DFT results

Compound & Space group & Functional & Result \\
\hline
Li10Ti2Ag7 intermetallic & I4/mmm, tetragonal & r2SCAN & D_calc 4.97 g/cm³; energy of cohesion 2.49 eV per atom; density of states at the Fermi energy 0.375 per eV per atom \\
ScUO4 & P4/mmm & r2SCAN & D_calc 8.24 g/cm³; energy relative to competing phases 29 meV per atom; energy of cohesion 7.12 eV per atom \\
cesium lithium cadmium sulfide CsLiCd2S3 & P222_1, orthorhombic & r2SCAN & D_calc 4.21 g/cm³; energy of cohesion 2.97 eV per atom \\
Cs2FeInF6 & Fm-3m & r²SCAN+U & D_calc 4.75 g/cm³; energy relative to competing phases 95 meV per atom \\
manganese cobalt carbide Mn2Co2C & P4/mmm, tetragonal & r2SCAN & D_calc 7.08 g/cm³; energy of cohesion 4.68 eV per atom; density of states at the Fermi energy 0.42 per eV per atom \\
NbV2Ru intermetallic & Fm-3m, cubic & r2SCAN & D_calc 8.62 g/cm³; energy of cohesion 5.77 eV per atom; density of states at the Fermi energy 0.50 per eV per atom \\
Gd2Mg15 intermetallic & R-3m, rhombohedral & PBE & D_calc 2.74 g/cm³; energy relative to competing phases 33 meV per atom; energy of cohesion 1.77 eV per atom; density of states at the Fermi energy 0.60 per eV per atom \\
tantalum rhenium iron boride TaReFe2B2 & Pmn2_1, orthorhombic & r2SCAN & D_calc 13.05 g/cm³; energy of cohesion 6.61 eV per atom; density of states at the Fermi energy 0.541 per eV per atom \\